Simulation summary

Q: What does HSE06 on r2SCAN+rVV10 geometries give for HfO2 in the tetragonal P42/nmc structure with Mn replacing 3.12% of the cations, charge-balanced by vacancies on 1.56% of the O sites (cell and ions relaxed to zero stress, single Hf31MnO63 SQS cell) (remark: not checked against measurements)?
A: The calculated electronic band gap (counting any defect levels) is 4.5 eV.